Simulation summary

Compound  Symmetry  Case  Theory  Result
uranium beryllium silicide (U4BeSi3)  Pmm2  temperature: 1200  PET-OMat, by classical dynamics  average linear CTE (300–1200 K, MD with a universal MLIP) 10.9 10⁻⁶/K
Sc5Mg3Rh2Cd2 intermetallic  F-43m  temperature: 1200  PET-MAD  average linear CTE (300–1200 K, MD with a universal MLIP) 14.3 10⁻⁶/K; thermal expansion anisotropy (max − min over the cell axes) from 300 K to 1200 K in MD with a universal interatomic potential 0.0 10⁻⁶/K
GeSi2O6  Cm  temperature: 1200  PET-MAD  average linear CTE (300–1200 K, MD with a universal MLIP) -2.3 10⁻⁶/K
Co3O4  Cmmm  temperature: 1200  PET-OMat  average linear CTE (300–1200 K, MD with a universal MLIP) 21.9 10⁻⁶/K; thermal expansion anisotropy (max − min over the cell axes) from 300 K to 1200 K in MD with a universal interatomic potential 21.2 10⁻⁶/K
cesium aluminum titanium oxide (CsAlTiO4)  F-43m  temperature: 1200  PET-MAD  average linear CTE (300–1200 K, MD with a universal MLIP) 1.2 10⁻⁶/K; thermal expansion anisotropy (max − min over the cell axes) from 300 K to 1200 K in MD with a universal interatomic potential 0.0 10⁻⁶/K
titanium nickel gallium silicide (Ti3Ni3GaSi2)  P-62m  temperature: 1200  PET-MAD  average linear CTE (300–1200 K, MD with a universal MLIP) 11.3 10⁻⁶/K; thermal expansion anisotropy (max − min over the cell axes) from 300 K to 1200 K in MD with a universal interatomic potential 16.0 10⁻⁶/K
U2Si  C2/m  temperature: 1200  PET-OMat  average linear CTE (300–1200 K, MD with a universal MLIP) 5.9 10⁻⁶/K
uranium rhodium germanide (URhGe)  P-62m  temperature: 1200  PET-OMat, by classical dynamics  average linear CTE (300–1200 K, MD with a universal MLIP) 13.6 10⁻⁶/K
VBO4  I-4  temperature: 1200  PET-OMAD  average linear CTE (300–1200 K, MD with a universal MLIP) -10.1 10⁻⁶/K; thermal expansion anisotropy (max − min over the cell axes) from 300 K to 1200 K in MD with a universal interatomic potential 1.2 10⁻⁶/K
cesium beryllium titanium oxide (Cs2BeTi3O8)  P-4m2  temperature: 1200  PET-MAD  average linear CTE (300–1200 K, MD with a universal MLIP) 5.7 10⁻⁶/K; thermal expansion anisotropy (max − min over the cell axes) from 300 K to 1200 K in MD with a universal interatomic potential 9.4 10⁻⁶/K